First-principles data

Compound & Space group & Theory & Lattice constant a [Å] & Lattice constant b [Å] & Lattice constant c [Å] & Density [g/cm³] & Mean distance to the nearest neighbour [Å] & Β of the conventional cell [°] \\
\hline
lanthanum gold selenide LaAuSe2 & No. 12 & DFT (r2SCAN) & 7.700 & 4.845 & 6.955 & 6.704 & 2.571 & 109.5 \\
AgAsO3 & No. 12 & DFT (r2SCAN) & 5.005 & 8.451 & 6.237 & 6.282 & 1.936 & 112.3 \\